Relaxed structures from a DFT study of these cases:
- Al on Ga's site with added H near the interface of amorphous Al2O3 on β-Ga2O3(-201)
- Al on Ga's site near the interface of amorphous Al2O3 on β-Ga2O3(-201)

They can include metastable forms and reference structures, such as a clean host or a free molecule. Learned potentials proposed many of the starting structures, and made any amorphous part.

A periodic cell (Al49Ga59HO162, charge +1), relaxed in r2SCAN:
271
Lattice="10.5862 0 0 0.3246 10.5813 0 0 0 25.3893" pbc="T T T"
Al 0.455 9.938 0.023
Ga 5.966 8.681 0.122
Ga 3.674 6.66 0.211
Ga 9.874 2.261 0.342
Ga 7.823 0.145 0.416
Ga 1.685 4.238 0.437
O 3.37 4.86 0.832
O 5.441 6.946 0.794
O 7.595 9.081 1.046
O 0.977 2.679 1.095
O 0.391 5.519 1.078
O 4.759 9.951 1.11
O 9.586 0.471 1.18
O 3.875 1.912 1.244
O 6.202 4.021 1.167
O 8.382 6.137 1.167
O 6.647 1.431 1.273
O 2.61 7.689 1.292
O 10.483 8.493 1.313
O 1.844 10.432 1.317
O 8.814 3.385 1.422
Ga 6.452 5.886 2.021
Ga 4.336 3.763 2.088
Ga 2.074 1.603 2.23
Ga 1.034 7.184 2.237
Ga 8.686 8.025 2.181
Ga 3.21 9.277 2.161
Ga 5.068 0.79 2.414
Ga 7.268 2.898 2.48
Ga 9.381 4.946 2.475
Ga 10.838 10.114 2.624
O 4.937 5.309 3.14
O 2.763 3.208 3.177
O 7.119 7.359 3.167
O 3.314 0.383 3.305
O 5.503 2.524 3.339
O 9.891 6.716 3.261
O 7.668 4.638 3.368
O 2.062 6.038 3.446
O 4.277 8.195 3.437
O 1.487 8.835 3.407
O 0.626 1.076 3.497
O 9.26 9.443 3.465
O 6.445 10.259 3.527
O 8.318 1.772 3.614
O 10.514 3.939 3.59
Ga 3.779 6.499 3.952
Ga 5.983 8.535 4.014
Ga 7.792 0.101 4.149
Ga 10.007 2.267 4.146
Ga 1.657 4.359 4.069
Ga 9.748 6.893 5.121
Ga 3.192 0.518 5.154
Ga 5.381 2.647 5.189
Ga 7.566 4.774 5.21
Ga 1.375 8.965 5.237
O 4.884 0.967 5.741
O 7.069 3.095 5.772
O 9.263 5.228 5.76
O 0.836 7.297 5.757
O 3.051 9.439 5.787
O 4.227 3.843 5.941
O 1.494 4.501 5.948
O 3.654 6.612 5.882
O 5.85 8.711 5.908
O 7.684 0.265 5.996
O 2.064 1.72 5.97
O 9.873 2.406 6.003
O 6.408 5.966 5.954
O 8.604 8.058 5.957
O 10.795 10.176 5.99
Ga 4.862 5.379 6.934
Ga 1.903 6.239 6.928
Ga 0.499 1.153 6.975
Ga 8.111 2.036 7.01
Ga 2.688 3.247 6.962
Ga 10.296 4.158 6.998
Ga 7.042 7.5 6.954
Ga 4.091 8.35 6.955
Ga 9.224 9.604 6.969
Ga 6.251 10.481 6.971
O 9.322 0.79 8.002
O 6.562 1.432 8.015
O 0.926 2.923 8.005
O 8.74 3.581 8.032
O 3.122 5.015 7.983
O 0.373 5.689 8.048
O 5.259 7.126 7.993
O 2.498 7.766 8.01
O 7.455 9.231 7.989
O 4.714 9.885 8.003
O 1.542 0.105 8.228
O 3.728 2.206 8.231
O 5.886 4.319 8.229
O 8.057 6.432 8.226
O 10.253 8.553 8.225
Ga 1.363 9.019 8.749
Ga 3.249 0.517 8.77
Ga 5.427 2.629 8.795
Ga 7.573 4.761 8.814
Ga 9.742 6.874 8.759
Ga 3.148 5.005 9.824
H 1.612 6.719 9.754
Ga 7.355 9.372 9.845
Ga 9.198 0.917 9.853
Ga 0.785 3.05 9.858
Ga 5.163 7.276 9.857
O 0.312 1.356 10.41
O 2.495 3.44 10.434
O 6.864 7.695 10.427
O 9.051 9.809 10.403
O 4.735 5.582 10.455
O 3.122 0.617 10.639
O 8.037 2.115 10.624
O 1.949 6.35 10.585
O 9.729 6.988 10.646
O 1.304 9.014 10.633
O 6.187 10.575 10.6
O 5.301 2.77 10.663
O 10.229 4.252 10.651
O 7.495 4.903 10.687
O 3.973 8.407 10.677
Ga 1.363 0.291 11.632
Ga 6.49 1.518 11.65
Ga 10.099 8.738 11.635
Ga 4.66 9.976 11.621
Ga 3.553 2.393 11.694
Ga 8.668 3.639 11.655
Ga 5.729 4.518 11.742
Ga 7.866 6.641 11.72
Al 2.478 7.96 11.734
Ga 0.179 5.76 11.771
O 10.718 10.276 12.608
O 4.741 1.162 12.716
O 1.995 1.805 12.651
O 6.945 3.295 12.743
O 4.133 3.967 12.665
O 6.318 6.076 12.719
O 0.773 7.519 12.741
O 8.555 8.17 12.651
O 2.852 9.569 12.673
O 7.539 0.436 12.821
O 9.73 2.58 12.825
O 1.33 4.689 12.802
O 9.112 5.433 12.791
O 5.698 8.91 12.822
O 3.439 6.861 12.872
Ga 9.234 0.897 13.348
Ga 0.835 3.014 13.392
Ga 7.385 9.344 13.418
Ga 2.982 5.17 13.461
Ga 5.137 7.282 13.458
Al 2.791 9.742 14.448
Al 4.674 1.208 14.529
Al 6.893 3.382 14.551
Al 9.132 5.505 14.625
Al 0.579 7.645 14.589
O 4.452 10.149 14.924
O 6.304 1.757 14.987
O 1.295 0.265 15.129
O 8.553 3.877 15.071
O 0.197 5.976 15.085
O 9.091 0.984 15.177
O 0.751 2.944 15.215
O 5.668 4.536 15.202
O 2.174 8.238 15.156
O 3.53 2.316 15.345
O 2.889 5.066 15.259
O 8.004 6.691 15.311
O 5.315 7.377 15.299
O 7.267 9.49 15.25
O 9.993 8.757 15.375
Al 6.425 6.085 15.927
Al 1.857 1.728 16.011
Al 7.307 0.677 16.115
Al 4.069 3.9 16.098
Al 9.643 2.74 16.217
Al 5.556 9.056 16.164
Al 10.502 10.358 16.169
Al 1.36 5.156 16.446
Al 8.461 8.3 16.428
O 5.638 0.134 17.044
Al 2.339 8.312 16.975
O 0.113 1.388 17.113
O 7.969 2.262 17.051
O 10.474 4.186 17.181
O 3.948 9.055 17.25
O 8.725 10.2 17.226
O 1.495 6.784 17.333
O 6.737 8.075 17.328
O 2.65 4.169 17.416
O 6.933 5.247 17.386
O 1.04 9.472 17.438
O 2.607 1.041 17.541
O 5.093 3.514 17.657
O 9.307 7.189 17.695
Al 4.093 0.145 17.918
Al 6.972 3.4 18.09
Al 1.076 0.438 18.286
Al 8.209 5.937 18.363
Al 3.807 4.108 18.721
Al 0.322 7.411 18.693
Al 7.789 0.529 18.824
Al 10.214 4.098 18.918
O 8.461 4.245 18.98
Al 6.618 8.261 19.11
O 6.62 1.905 19.16
O 10.697 5.74 19.554
O 2.098 7.902 19.607
O 4.367 0.437 19.665
O 4.167 5.556 19.655
O 7.477 6.798 19.718
O 4.915 8.334 19.708
O 7.539 9.623 19.699
O 9.141 0.682 19.887
O 0.464 2.864 19.851
O 10.294 8.579 19.918
O 1.164 0.167 19.953
O 3.482 2.93 19.995
Al 3.6 7.169 20.112
Al 5.212 2.059 20.28
Al 1.937 3.06 20.819
Al 1.225 9.098 20.847
Al 4.407 9.706 20.796
Al 10.524 1.268 20.903
Al 9.051 9.595 20.867
O 5.81 3.712 20.966
Al 5.024 5.292 21.336
Al 0.322 5.813 21.305
Al 7.981 6.488 21.394
O 1.659 4.651 21.669
O 9.236 5.232 21.838
O 4.08 6.854 21.798
O 2.907 9.418 21.766
O 8.639 8.026 21.924
O 10.594 10.233 21.92
O 5.391 1.468 21.979
O 1.566 1.816 21.955
O 0.902 7.318 21.997
O 6.401 6.233 22.074
O 5.535 9.31 22.088
O 9.49 2.205 22.237
O 8.137 10.543 22.318
Al 6.153 0.062 22.749
Al 5.602 3.13 22.763
O 4.284 4.402 22.764
Al 5.477 7.634 22.826
Al 8.886 3.731 22.899
Al 9.254 0.641 23.212
Al 2.643 4.753 23.169
O 7.187 3.701 23.493
Al 3.097 9.403 23.557
Al 1.732 1.713 23.678
Al 0.973 7.365 23.731
Al 8.619 8.287 23.673
O 6.911 7.957 23.996
O 3.049 0.524 24.104
O 2.057 3.4 24.154
O 2.184 6.123 24.22
O 9.86 7.037 24.241
O 4.26 8.148 24.192
O 1.519 8.946 24.265
O 0.231 1.024 24.362
O 5.264 2.417 24.413
O 9.747 4.139 24.417
O 9.403 9.725 24.406
O 6.194 10.495 24.508
O 8.252 1.672 24.683
Al 4.481 0.971 25.145
Al 6.814 2.882 25.145
Al 9.575 5.656 25.298

A periodic cell (Al49Ga59HO162, charge +1), relaxed in r2SCAN:
271
Lattice="10.5862 0 0 0.3246 10.5813 0 0 0 25.3893" pbc="T T T"
Al 0.457 9.94 0.024
Ga 5.969 8.683 0.124
Ga 3.676 6.662 0.213
Ga 9.875 2.263 0.343
Ga 7.825 0.146 0.417
Ga 1.686 4.241 0.437
O 3.372 4.862 0.833
O 5.443 6.947 0.796
O 7.597 9.083 1.048
O 0.979 2.681 1.094
O 0.393 5.521 1.08
O 4.761 9.953 1.109
O 9.588 0.473 1.181
O 3.877 1.915 1.241
O 6.202 4.022 1.167
O 8.385 6.139 1.171
O 6.648 1.433 1.274
O 2.61 7.691 1.292
O 10.483 8.494 1.315
O 1.845 10.432 1.316
O 8.816 3.387 1.423
Ga 6.454 5.887 2.023
Ga 4.336 3.764 2.089
Ga 2.075 1.605 2.226
Ga 1.036 7.185 2.24
Ga 8.688 8.027 2.186
Ga 3.212 9.278 2.16
Ga 5.07 0.793 2.413
Ga 7.268 2.899 2.481
Ga 9.383 4.948 2.478
Ga 10.838 10.115 2.625
O 4.937 5.311 3.142
O 2.765 3.209 3.178
O 7.12 7.361 3.168
O 3.315 0.388 3.298
O 5.501 2.525 3.344
O 9.896 6.718 3.27
O 7.667 4.639 3.365
O 2.064 6.04 3.448
O 4.278 8.197 3.436
O 1.484 8.834 3.408
O 0.63 1.075 3.496
O 9.258 9.448 3.466
O 6.444 10.263 3.529
O 8.318 1.772 3.614
O 10.518 3.939 3.588
Ga 3.78 6.501 3.953
Ga 5.984 8.538 4.011
Ga 10.008 2.267 4.141
Ga 1.66 4.36 4.072
Ga 7.791 0.103 4.153
Ga 3.186 0.533 5.144
Ga 9.763 6.889 5.134
Ga 5.375 2.648 5.196
Ga 7.563 4.771 5.205
Ga 1.375 8.967 5.238
O 4.878 0.967 5.749
O 7.065 3.093 5.771
O 9.261 5.223 5.751
O 0.849 7.3 5.779
O 3.053 9.453 5.767
O 1.496 4.505 5.946
O 6.41 5.965 5.948
O 3.663 6.623 5.883
O 5.851 8.714 5.911
O 7.674 0.262 6.001
O 2.064 1.725 5.973
O 9.869 2.398 5.996
O 4.224 3.849 5.951
O 8.607 8.059 5.953
O 10.787 10.17 5.989
Ga 4.859 5.379 6.938
Ga 7.062 7.487 6.947
Ga 4.101 8.356 6.911
Ga 0.493 1.15 6.968
Ga 8.102 2.029 7.009
Ga 2.675 3.268 6.97
Ga 10.297 4.153 6.983
Ga 1.908 6.249 6.973
Ga 9.219 9.6 6.975
Ga 6.244 10.484 6.985
O 9.309 0.78 8.001
O 6.543 1.442 8.022
O 0.923 2.912 7.992
O 8.748 3.563 8.022
O 3.111 5.051 8.006
O 0.361 5.669 8.028
O 5.289 7.119 7.976
O 2.549 7.818 8.014
O 7.442 9.229 7.998
O 4.692 9.877 8.02
O 1.518 0.089 8.224
O 3.72 2.224 8.222
O 5.899 4.333 8.231
O 8.073 6.426 8.237
O 10.235 8.531 8.228
Ga 3.221 0.548 8.73
Ga 5.41 2.655 8.8
Ga 7.598 4.744 8.809
Ga 9.771 6.846 8.799
Ga 1.327 8.99 8.752
H 3.626 8.64 9.708
Ga 0.79 3.045 9.844
Ga 5.321 7.099 9.817
Ga 9.196 0.92 9.851
Ga 2.968 5.174 9.873
Ga 7.35 9.378 9.855
O 0.312 1.355 10.396
O 2.488 3.481 10.41
O 9.047 9.813 10.413
O 4.683 5.539 10.457
O 6.902 7.69 10.453
O 4.005 8.333 10.547
O 3.125 0.585 10.611
O 8.04 2.123 10.62
O 10.218 4.243 10.616
O 1.329 9.048 10.635
O 6.18 10.57 10.623
O 5.291 2.759 10.669
O 7.48 4.897 10.68
O 1.866 6.38 10.722
O 9.694 6.997 10.672
Ga 1.358 0.272 11.601
Ga 6.504 1.534 11.642
Ga 3.531 2.44 11.668
Ga 8.679 3.655 11.659
Ga 5.715 4.51 11.742
Ga 0.27 5.747 11.67
Ga 7.914 6.62 11.744
Ga 10.081 8.739 11.661
Ga 4.661 10.072 11.71
Al 2.355 7.858 11.756
O 1.996 1.791 12.62
O 2.894 9.528 12.634
O 10.72 10.283 12.605
O 4.724 1.176 12.723
O 6.941 3.292 12.74
O 4.129 3.964 12.681
O 6.321 6.072 12.705
O 8.545 8.174 12.679
O 7.528 0.438 12.821
O 9.728 2.57 12.816
O 1.306 4.672 12.841
O 9.136 5.418 12.772
O 0.746 7.57 12.784
O 5.682 8.889 12.782
O 3.453 6.873 12.877
Ga 9.228 0.893 13.347
Ga 0.835 2.99 13.39
Ga 2.964 5.176 13.45
Ga 7.364 9.347 13.414
Ga 5.145 7.267 13.47
Al 2.795 9.726 14.423
Al 4.67 1.215 14.542
Al 6.897 3.383 14.548
Al 9.147 5.499 14.605
Al 0.57 7.651 14.612
O 4.456 10.144 14.904
O 6.303 1.76 14.984
O 1.306 0.255 15.114
O 8.559 3.875 15.062
O 0.199 5.979 15.1
O 9.087 0.979 15.176
O 0.747 2.923 15.212
O 5.674 4.538 15.201
O 2.176 8.236 15.157
O 7.256 9.492 15.245
O 2.892 5.074 15.254
O 8.014 6.683 15.304
O 5.328 7.376 15.303
O 3.526 2.318 15.351
O 9.986 8.76 15.39
Al 6.437 6.079 15.924
Al 1.857 1.716 16.006
Al 7.306 0.682 16.114
Al 4.067 3.909 16.095
Al 9.647 2.741 16.212
Al 5.559 9.058 16.165
Al 10.495 10.358 16.175
Al 1.365 5.164 16.446
Al 8.46 8.295 16.429
O 5.632 0.141 17.035
O 7.971 2.266 17.045
Al 2.343 8.318 16.973
O 0.112 1.38 17.109
O 10.484 4.181 17.178
O 3.953 9.058 17.247
O 8.718 10.204 17.228
O 1.499 6.79 17.335
O 6.743 8.081 17.329
O 2.657 4.182 17.416
O 6.938 5.248 17.389
O 1.042 9.472 17.439
O 2.605 1.04 17.541
O 5.097 3.517 17.655
O 9.309 7.19 17.698
Al 4.093 0.148 17.919
Al 6.976 3.401 18.087
Al 1.076 0.438 18.288
Al 8.215 5.936 18.366
Al 3.813 4.112 18.72
Al 0.326 7.414 18.693
Al 7.792 0.529 18.826
Al 10.221 4.097 18.915
O 8.467 4.244 18.979
Al 6.622 8.261 19.112
O 6.623 1.906 19.158
O 10.701 5.74 19.553
O 2.101 7.903 19.611
O 4.37 0.438 19.665
O 4.173 5.559 19.656
O 7.481 6.799 19.72
O 4.918 8.336 19.708
O 7.542 9.624 19.702
O 0.469 2.863 19.849
O 9.146 0.683 19.887
O 10.297 8.58 19.919
O 1.167 0.167 19.954
O 3.487 2.932 19.993
Al 3.604 7.171 20.113
Al 5.216 2.061 20.279
Al 1.942 3.061 20.818
Al 1.228 9.099 20.849
Al 4.41 9.708 20.797
Al 10.528 1.27 20.905
Al 9.054 9.597 20.869
O 5.814 3.714 20.966
Al 5.028 5.293 21.337
Al 0.325 5.814 21.304
Al 7.984 6.49 21.397
O 1.663 4.652 21.668
O 9.24 5.233 21.839
O 4.083 6.856 21.8
O 2.91 9.419 21.768
O 8.641 8.028 21.926
O 10.597 10.235 21.921
O 5.394 1.47 21.977
O 1.57 1.818 21.955
O 0.904 7.319 21.998
O 6.405 6.235 22.076
O 5.539 9.311 22.088
O 9.494 2.207 22.238
O 8.139 10.546 22.318
Al 6.155 0.063 22.75
Al 5.606 3.131 22.762
O 4.287 4.402 22.763
Al 5.479 7.635 22.828
Al 8.889 3.733 22.899
Al 9.256 0.643 23.213
Al 2.646 4.754 23.169
O 7.19 3.703 23.493
Al 3.098 9.404 23.558
Al 1.734 1.715 23.678
Al 0.974 7.366 23.732
Al 8.621 8.288 23.675
O 6.913 7.958 23.998
O 3.051 0.525 24.105
O 2.059 3.402 24.154
O 2.185 6.123 24.22
O 9.861 7.038 24.242
O 4.261 8.149 24.193
O 1.521 8.947 24.266
O 0.233 1.026 24.362
O 5.267 2.418 24.412
O 9.749 4.14 24.419
O 9.405 9.726 24.407
O 6.196 10.496 24.508
O 8.253 1.674 24.684
Al 4.484 0.972 25.144
Al 6.815 2.884 25.146
Al 9.577 5.657 25.301

A periodic cell (Al49Ga59HO162, charge +1), relaxed in r2SCAN:
271
Lattice="10.5862 0 0 0.3246 10.5813 0 0 0 25.3893" pbc="T T T"
Al 0.46 9.934 0.023
Ga 5.971 8.677 0.121
Ga 3.679 6.657 0.207
Ga 9.881 2.256 0.342
Ga 7.829 0.138 0.416
Ga 1.69 4.236 0.435
O 3.376 4.856 0.831
O 5.446 6.94 0.792
O 7.6 9.075 1.047
O 0.985 2.676 1.095
O 0.394 5.513 1.077
O 4.765 9.949 1.106
O 9.592 0.466 1.183
O 3.885 1.91 1.242
O 6.21 4.013 1.164
O 8.385 6.128 1.167
O 6.654 1.424 1.276
O 2.615 7.684 1.29
O 10.487 8.488 1.312
O 1.85 10.427 1.315
O 8.823 3.376 1.425
Ga 6.461 5.879 2.014
Ga 4.344 3.756 2.082
Ga 2.082 1.599 2.227
Ga 1.038 7.18 2.235
Ga 8.692 8.018 2.183
Ga 3.216 9.274 2.156
Ga 5.077 0.784 2.412
Ga 7.276 2.889 2.479
Ga 9.389 4.938 2.475
Ga 10.846 10.107 2.624
O 4.946 5.301 3.135
O 2.776 3.201 3.179
O 7.126 7.349 3.167
O 3.323 0.383 3.298
O 5.512 2.518 3.342
O 9.895 6.709 3.261
O 7.674 4.627 3.368
O 2.066 6.028 3.432
O 4.287 8.194 3.422
O 1.492 8.827 3.406
O 0.637 1.068 3.496
O 9.266 9.436 3.465
O 6.455 10.255 3.526
O 8.322 1.768 3.626
O 10.522 3.929 3.588
Ga 3.781 6.497 3.922
Ga 5.992 8.53 4.008
Ga 10.017 2.256 4.146
Ga 1.665 4.351 4.066
Ga 7.801 0.092 4.154
Ga 3.196 0.523 5.145
Ga 9.757 6.883 5.123
Ga 5.39 2.633 5.191
Ga 7.579 4.759 5.206
Ga 1.381 8.96 5.239
O 4.893 0.955 5.739
O 9.274 5.213 5.75
O 0.848 7.286 5.747
O 7.064 3.096 5.801
O 3.67 6.605 5.848
O 3.064 9.439 5.758
O 1.508 4.486 5.94
O 5.867 8.699 5.902
O 7.692 0.254 6.002
O 2.073 1.711 5.979
O 9.881 2.389 6.002
O 4.249 3.825 5.976
O 6.43 5.94 5.981
O 8.617 8.05 5.962
O 10.797 10.167 5.987
Ga 4.842 5.397 6.89
Ga 1.902 6.237 6.935
Ga 4.101 8.355 6.92
Ga 0.513 1.126 6.991
Ga 8.127 2.01 6.999
Ga 2.687 3.242 6.982
Ga 10.309 4.139 6.981
Ga 7.068 7.487 6.965
Ga 9.246 9.584 6.991
Ga 6.263 10.468 6.968
O 9.325 0.775 8.009
O 6.566 1.437 8.012
O 0.928 2.899 7.999
O 8.742 3.559 8.018
O 3.112 5.03 7.982
O 0.377 5.651 8.028
O 5.277 7.125 7.972
O 2.545 7.767 7.964
O 7.467 9.226 7.995
O 4.729 9.869 8.004
O 1.548 0.055 8.229
O 3.734 2.186 8.231
O 8.095 6.419 8.236
O 10.287 8.524 8.23
O 5.845 4.375 8.361
Ga 3.245 0.495 8.764
Ga 5.422 2.597 8.811
Ga 7.633 4.749 8.825
Ga 9.796 6.85 8.792
Ga 1.401 8.949 8.792
H 5.189 5.047 9.454
Ga 2.859 5.194 9.821
Ga 5.144 7.38 9.809
Ga 9.194 0.922 9.864
Ga 0.778 3.042 9.856
Ga 7.357 9.383 9.855
O 4.717 5.544 10.249
O 0.308 1.357 10.408
O 2.481 3.498 10.395
O 6.842 7.703 10.412
O 9.046 9.816 10.414
O 5.848 -0.001 10.6
O 3.122 0.639 10.629
O 8.034 2.126 10.636
O 10.214 4.26 10.62
O 5.304 2.79 10.672
O 7.462 4.893 10.689
O 1.86 6.409 10.71
O 9.672 6.998 10.662
O 3.944 8.416 10.667
O 1.288 9.064 10.655
Ga 1.353 0.283 11.63
Ga 4.629 9.996 11.641
Ga 6.485 1.515 11.656
Ga 3.528 2.429 11.657
Ga 8.685 3.663 11.672
Ga 0.255 5.787 11.697
Ga 7.882 6.646 11.704
Al 2.424 7.913 11.701
Ga 10.09 8.746 11.662
Ga 5.75 4.488 11.812
O 1.991 1.821 12.627
O 4.11 4.012 12.624
O 10.706 10.294 12.621
O 4.73 1.189 12.711
O 6.281 6.099 12.664
O 8.528 8.179 12.655
O 2.854 9.572 12.664
O 7.526 0.444 12.83
O 9.727 2.583 12.828
O 6.949 3.295 12.773
O 1.297 4.688 12.836
O 9.112 5.429 12.768
O 0.737 7.564 12.773
O 5.686 8.923 12.818
O 3.443 6.877 12.877
Ga 9.222 0.906 13.357
Ga 0.831 3.01 13.401
Ga 7.37 9.352 13.425
Ga 2.949 5.197 13.453
Ga 5.126 7.3 13.464
Al 2.786 9.742 14.439
Al 4.667 1.215 14.523
Al 6.907 3.375 14.583
Al 9.14 5.509 14.6
Al 0.569 7.658 14.6
O 4.448 10.155 14.923
O 6.297 1.754 14.994
O 1.295 0.268 15.13
O 8.567 3.885 15.071
O 0.194 5.986 15.097
O 9.085 0.988 15.185
O 0.749 2.939 15.223
O 5.674 4.54 15.198
O 2.171 8.243 15.161
O 3.527 2.323 15.342
O 2.889 5.073 15.254
O 8.006 6.69 15.3
O 5.321 7.381 15.3
O 7.262 9.494 15.257
O 9.985 8.767 15.389
Al 6.431 6.089 15.926
Al 1.859 1.729 16.012
Al 7.301 0.681 16.124
Al 4.066 3.909 16.093
Al 9.646 2.748 16.22
Al 5.555 9.061 16.167
Al 10.498 10.366 16.175
Al 1.359 5.164 16.445
Al 8.459 8.3 16.428
O 7.962 2.28 17.039
Al 2.338 8.318 16.974
O 5.636 0.135 17.052
O 0.108 1.389 17.12
O 10.478 4.188 17.186
O 8.717 10.21 17.238
O 1.497 6.788 17.338
O 6.738 8.074 17.329
O 3.948 9.057 17.253
O 2.652 4.176 17.413
O 6.936 5.249 17.386
O 1.04 9.475 17.442
O 2.606 1.046 17.544
O 5.094 3.518 17.655
O 9.307 7.191 17.696
Al 4.091 0.147 17.921
Al 6.972 3.403 18.091
Al 1.076 0.44 18.288
Al 8.213 5.936 18.363
Al 3.808 4.11 18.718
Al 0.323 7.413 18.693
Al 7.786 0.522 18.833
Al 10.215 4.098 18.921
O 8.461 4.245 18.983
Al 6.619 8.257 19.111
O 6.622 1.904 19.159
O 10.698 5.741 19.556
O 2.099 7.902 19.613
O 4.367 0.436 19.668
O 4.169 5.555 19.657
O 7.479 6.795 19.719
O 4.917 8.332 19.711
O 7.538 9.617 19.708
O 9.139 0.679 19.894
O 0.464 2.863 19.854
O 10.296 8.578 19.921
O 1.165 0.167 19.955
O 3.485 2.93 19.993
Al 3.601 7.168 20.114
Al 5.213 2.057 20.279
Al 1.939 3.058 20.818
Al 1.228 9.098 20.848
Al 4.409 9.704 20.797
Al 10.525 1.266 20.905
Al 9.054 9.591 20.871
O 5.813 3.71 20.966
Al 5.027 5.289 21.336
Al 0.325 5.812 21.306
Al 7.984 6.484 21.394
O 1.662 4.649 21.668
O 9.24 5.228 21.84
O 4.082 6.851 21.8
O 2.909 9.416 21.768
O 8.643 8.021 21.925
O 10.598 10.23 21.924
O 5.396 1.466 21.978
O 1.571 1.815 21.955
O 0.905 7.315 22
O 6.404 6.23 22.075
O 5.537 9.307 22.09
O 9.494 2.201 22.24
O 8.141 10.537 22.323
Al 6.156 0.059 22.749
Al 5.607 3.127 22.761
O 4.288 4.399 22.765
Al 5.48 7.63 22.826
Al 8.891 3.728 22.898
Al 9.258 0.638 23.214
Al 2.647 4.75 23.168
O 7.192 3.697 23.492
Al 3.101 9.399 23.557
Al 1.737 1.71 23.677
Al 0.976 7.362 23.733
Al 8.623 8.283 23.673
O 6.915 7.953 23.996
O 3.053 0.52 24.105
O 2.061 3.397 24.154
O 2.187 6.119 24.221
O 9.863 7.033 24.243
O 4.263 8.144 24.193
O 1.524 8.942 24.266
O 0.236 1.021 24.363
O 5.27 2.412 24.412
O 9.75 4.133 24.419
O 9.408 9.721 24.409
O 6.2 10.491 24.508
O 8.257 1.667 24.685
Al 4.487 0.966 25.143
Al 6.82 2.876 25.142
Al 9.579 5.651 25.297
